{"compound": "interstitial H near the a-HfO2/a-In2O3 interface", "system": "within amorphous HfO2, 3.0 Å off interface 2, attached to 1 O in charge state q = +1, to 3 Hf in charge state q = -1", "method": "HISS", "remark": "one site in one model; one charge is only metastable; not converged with the cell's size; the same calculation in HSE06 missed its lab check", "Et − Ev (+1/-1), a-In2O3 [eV]": 3.89}